Ru₂SrTe₅ (#2); r2SCAN; ρ_calc: 6.39 g cm⁻³; energy above the lowest-energy combination of other phases: 181 meV/atom; E_coh: 3.85 eV atom⁻¹
Bi2SnS5 (C2/m); r²SCAN+rVV10; ρ_calc: 5.85 g cm⁻³; energy above the lowest-energy combination of other phases: 26 meV/atom; E_coh: 3.45 eV atom⁻¹